DFT results

δ-Ni$_{2}$Si(001) grown on cubic Gd$_{3}$Ga$_{5}$O$_{12}$(110); r²SCAN+rVV10; shortest interatomic distance across the interface: 1.62 Å; dipole potential step across the interface: 2.08 eV
tetragonal CsAgO(100)/orthorhombic AlGaN$_{2}$(010) [wurtzite (10-10)] heterostructure; r²SCAN+rVV10 with HSE06 band edges; valence band discontinuity ΔE$_{v}$ (positive if higher in CsAgO): 1.28 eV; conduction band discontinuity ΔE$_{c}$ (positive if higher in CsAgO): -0.38 eV
Pd(111) on monoclinic tungsten trioxide-structured WO$_{3}$($\bar{1}$01); r²SCAN+rVV10 with HSE06 band edges; E$_{c}$ − E$_{F}$ at the interface: 0.10 eV
film of Zn on 3C-SiC(110); DFT (r2SCAN); specific interfacial energy: 2.02 J/m^2
P4/nmm CaHCl(001) on Cmcm SnSe(010); r²SCAN+rVV10 with HSE06 band edges; valence band discontinuity ΔE$_{v}$ (positive if higher in CaHCl): -2.80 eV; conduction band discontinuity ΔE$_{c}$ (positive if higher in CaHCl): 1.63 eV
Cd(0001) on Si2N2O(110) (sinoite structure); r²SCAN+rVV10; interfacial separation: 2.15 Å
IrSi on Si(111); r²SCAN with HSE06 band edges (remark: this method failed its lab check); E$_{c}$ − E$_{F}$ at the interface: 0.76 eV; E$_{F}$ − E$_{v}$ at the interface: 0.36 eV [expt.: IrSi on Si: Schottky barrier for electrons = 0.93 eV (n-type Si), Schottky barrier for holes = 0.13 eV (p-type)]
orthorhombic V$_{3}$B$_{4}$(112) grown on fcc Pd(111); r²SCAN+rVV10; W$_{sep}$: 4.28 J/m^2; shortest interatomic distance across the interface: 2.06 Å; contact potential difference Φ(V$_{3}$B$_{4}$) − Φ(Pd): -0.51 eV